Task: estimate the ωB97M-V//r²SCAN+rVV10 result for the reaction O-H* + GaMe3 → O-GaMe2* + CH4 (first ligand exchange) on hydroxylated anatase-phase TiO2 (001), terminal OH site density 4.7 per nm² (1.28 nm² cell) (remark: r2SCAN+rVV10 missed its lab check on barriers).
Answer: activation barrier (from the adsorbed state) 0.75 eV, transition-state energy (relative to the separated reactants) -0.16 eV and reverse barrier (from the adsorbed products) 1.56 eV

Q: What does HSE06-D3(BJ)//r²SCAN+rVV10 with a ωB97M-V cluster correction give for the reaction O-H* + SiH2(NMe2)2 → O-SiH2(NMe2)* + HNMe2 (first ligand exchange) on α-cristobalite SiO2(101) with 4.9 single silanols per nm² (1.63 nm² cell) (remark: r2SCAN+rVV10 missed its lab check on barriers; other bonds change too; the saddle may be that of another motion)?
A: The activation barrier (from an intermediate) is 0.54 eV, the transition-state energy (relative to the separated reactants) is -0.67 eV, the reverse barrier (from an intermediate) is 1.26 eV and the overall barrier (largest rise from any state to a later one, desorption included) is 0.97 eV.

Q: What does RPBE//r²SCAN+rVV10 give for the etch step (*O)2(*SiCl)SiCl + Cl(g) → (*O)2SiCl2 + *SiCl• (Cl• breaking the Si-Si dimer bond; O inserted in two of its back bonds) on Si(100)-(2×1) slab fully Cl-capped at the dimers, one Cl per dimer atom (1.18 nm² cell) (remark: r2SCAN+rVV10 missed its lab check on barriers; a lower path may exist; semilocal DFT tends to lower or remove radicals' barriers)?
A: The activation barrier (from the adsorbed state) is 0.54 eV.

Q: What does rev-vdW-DF2//r²SCAN+rVV10 give for the reaction O-H* + TaF5 → O-TaF4* + HF (first ligand exchange) on monoclinic HfO2(-111) bearing 2.3 terminal OH and 2.3 bridging OH per nm² (hydroxylated) (1.31 nm² cell) (remark: r2SCAN+rVV10 missed its lab check on barriers; a higher saddle may lie on the way; a lower path may exist)?
A: The activation barrier (from the adsorbed state) is 1.14 eV, the transition-state energy (relative to the separated reactants) is -1.97 eV, the reverse barrier (from an intermediate) is 0.75 eV and the overall barrier (largest rise from any state to a later one, desorption included) is 1.75 eV.

Q: What does r²SCAN+rVV10 give for the reaction BH3(g) → BH2* + H* (dissociative adsorption) at the two atoms of one dimer (bare Si and bare Si) on otherwise H-covered 3C-SiC(001)-2×1 (1.52 nm² cell) (remark: this method missed its lab check on barriers)?
A: The activation barrier (from the adsorbed state) is 0.19 eV, the transition-state energy (relative to the separated reactants) is -1.63 eV and the reverse barrier is 1.95 eV.

Task: estimate the ωB97M-V//r²SCAN+rVV10 result for the reaction CH3(g) + H* → CH4(g) (abstraction by a radical) at a surface N adatom on AlN (0001) growth surface, 2×2, with N adatoms and H surface coverage (1.00 nm² cell) (remark: r2SCAN+rVV10 missed its lab check on barriers; a higher saddle may lie on the way; an electron probably moves on adsorption; the barrier may be largely the molecule's release from another site; the surface has already gained unpaired spins).
Answer: activation barrier (from the adsorbed state) 1.37 eV

Q: What does HSE06-D3(BJ)//r²SCAN+rVV10 give for the reaction SiH2Cl* → SiH2* + Cl* (decomposition of an adsorbed fragment; the group's Cl moves to a surface Si atom that is three or more bonds from its site, and its Si atom bonds to a surface Si atom that is two bonds from its site) at the two atoms of one dimer (Si-SiH2Cl and Si-Cl) on otherwise clean Si(001)-2×1 in which one P atom sits in the nearest like top site that has no bond to the site (2.36 nm² cell) (remark: r2SCAN+rVV10 missed its lab check on barriers; a state with two lone dangling bonds may have a lower, spin-polarized form; may be too high, as neighbouring dimers tilt alike at a saddle; the reference surface relaxed to a lower form)?
A: The activation barrier is 0.69 eV.

Task: estimate the HSE06-D3(BJ)//r²SCAN+rVV10 with a ωB97M-V cluster correction result for the etch step (*Ge)3Ge(OH) + H2O(g) + NH3(g) → (*Ge)2Ge(OH)2 + *GeH + NH3(g) (H2O breaking the Ge-Ge back bond, with NH3 as the proton's relay) on Ge(111), with one H on each top Ge atom (1.25 nm² cell) (remark: r2SCAN+rVV10 missed its lab check on barriers).
Answer: activation barrier (from the adsorbed state) 2.71 eV, transition-state energy (relative to the separated reactants) 1.89 eV and reverse barrier (from the adsorbed products) 1.35 eV

Q: What does RPBE//r²SCAN+rVV10 give for the reaction O-In(acac)2* + H2O → O-In(OH)(acac)* + Hacac (co-reactant's ligand exchange; following O-H* + In(acac)3 → O-In(acac)2* + Hacac; the grafted In is bonded to one O and two OH of the surface) on hydroxyl-covered β-Ga2O3(010) surface bearing 5.8 terminal and 5.8 bridging OH groups nm⁻² (1.37 nm² cell) (remark: r2SCAN+rVV10 missed its lab check on barriers; a higher saddle may lie on the way; a lower path may exist; the barrier may be largely the molecule's release from another site; the reference surface relaxed to a lower form)?
A: The activation barrier (largest rise from a minimum to a saddle) is 1.76 eV, the transition-state energy (relative to the separated reactants) is 1.22 eV and the reverse barrier (largest rise from a minimum to a saddle) is 0.50 eV.

Q: What does HSE06-D3(BJ)//r²SCAN+rVV10 give for the ligand transfer F* + SiCl(CH3)3 → Cl* + SiF(CH3)3, which hands Cl to a top Li atom (originally bonded to 5 F) on (100) surface of LiF (1.18 nm² cell) (remark: r2SCAN+rVV10 missed its lab check on barriers)?
A: The activation barrier (from the adsorbed state) is 1.35 eV, the transition-state energy (relative to the separated reactants) is 0.76 eV and the reverse barrier (from the adsorbed products) is 0.59 eV.

Q: What does rev-vdW-DF2//r²SCAN+rVV10 give for the reaction Zn(CH3)2(g) → ZnCH3* + CH3* (dissociative adsorption; ZnCH3 goes to the Sb atom and CH3 to the Ga atom) at two bonded surface atoms (bare Ga and bare Sb) on clean GaSb(110) (1.58 nm² cell) (remark: r2SCAN+rVV10 missed its lab check on barriers)?
A: The activation barrier (from the adsorbed state) is 0.34 eV, the transition-state energy (relative to the separated reactants) is -0.15 eV, the reverse barrier is 0.78 eV and the overall barrier (largest rise from any state to a later one) is 0.34 eV.

Q: What does HSE06-D3(BJ)//r²SCAN+rVV10 give for the etch step *GaF + *NH + HCl(g) → *GaF-Cl + *NH-H (HCl splitting its H-Cl bond over GaF and NH) on GaN(10-10) surface with one terminal Ga-F bond per top-layer Ga and one terminal N-H bond per top-layer N (0.99 nm² cell) (remark: not checked against measurements)?
A: The activation barrier (from the adsorbed state) is 2.03 eV, the transition-state energy (relative to the separated reactants) is 1.55 eV and the reverse barrier is 0.59 eV.